Computed values

Calculations on a neutral Pt vacancy in Ir7Pt (Cmmm) (32-atom cell) with DFT (r2SCAN) yield an electronic DOS in a window of about ±0.4 eV centered on the Fermi energy of 0.978 states/eV per atom.

Calculations on a neutral vacant Sn site (VSn) in Al3Sn (I4/mmm) (32 atoms/cell) with LAK yield an electronic DOS in a window of about ±0.4 eV centered on the Fermi energy of 0.400 states/eV per atom.

Calculations on NaHgH3 (Pm-3m) with DFT (r2SCAN) yield an electronic DOS in a window of about ±0.4 eV centered on the Fermi energy of 0.103 states/eV per atom.

Calculations on Pb substituting for Bi in rhombohedral Bi (R-3m) (6.25% Pb) with DFT-PBEsol (remark: doubtful) yield an electronic DOS in a window of about ±0.4 eV centered on the Fermi energy of 0.316 states/eV per atom.

With DFT-PBE, we obtain for PtPdGeSi (Pm) an electronic DOS in a window of about ±0.4 eV centered on the Fermi energy of 0.261 states/eV per atom.

Calculations on ZrVP (Pnma) with DFT (r2SCAN) yield an electronic DOS in a window of about ±0.4 eV centered on the Fermi energy of 0.449 states/eV per atom.

With rev-vdW-DF2, we obtain for Te substituting for S in Pd2Se3S (P21) (1 in 4) (remark: doubtful) an electronic DOS in a window of about ±0.4 eV centered on the Fermi energy of 0.323 states/eV per atom.

Calculations on ThCr2Si2-type BaCo2As2 (I4/mmm) with DFT (LDA) yield an electronic DOS in a window of about ±0.4 eV centered on the Fermi energy of 0.895 states/eV per atom, a spin polarization near E_F of 6.82 % and a maximum spin magnetic moment on a single atom of 0.253 μ_B.

Calculations on SrAlSi (P-6m2) with DFT-PBE yield an electronic DOS in a window of about ±0.4 eV centered on the Fermi energy of 0.388 states/eV per atom.

Calculations on ζ′-Au5Sn with PBE+D3(BJ) yield an electronic DOS in a window of about ±0.4 eV centered on the Fermi energy of 0.282 states/eV per atom.

Calculations on a C-for-N substitution (CN) (next to 3 Mo and 3 W) in ordered W0.25Mo0.75N (P-3m1) (1/16 substitution) with LAK yield an electronic DOS in a window of about ±0.4 eV centered on the Fermi energy of 0.347 states/eV per atom.

With DFT-PBE, we obtain for Ti3B2Si (P6_3/mmc) an electronic DOS in a window of about ±0.4 eV centered on the Fermi energy of 0.584 states/eV per atom.

Calculations on a neutral B interstitial in Ba3N (P-31m) (24-atom cell) with DFT-PBEsol yield an electronic DOS in a window of about ±0.4 eV centered on the Fermi energy of 0.914 states/eV per atom.

Calculations on Sb substituting for Sn in TiSnS2Se2 (P2/m) (1 in 4) with PBE+D3(BJ) yield an electronic DOS in a window of about ±0.4 eV centered on the Fermi energy of 0.296 states/eV per atom.

Calculations on a neutral vacant Cr site (VCr) in copper chromium diselenide (CuCrSe2) (R3m) (28 atoms/cell) with DFT (LDA) yield an electronic DOS in a window of about ±0.4 eV centered on the Fermi energy of 0.342 states/eV per atom, a spin polarization near E_F of 54.62 %, a cell spin magnetic moment of 15.45 μ_B and a maximum spin magnetic moment on a single atom of 2.525 μ_B.

Calculations on hafnium ditelluride (HfTe2) (P-3m1) (+1.2% biaxial strain in the (0001) plane) with vdW-DF2 yield an electronic DOS in a window of about ±0.4 eV centered on the Fermi energy of 0.248 states/eV per atom.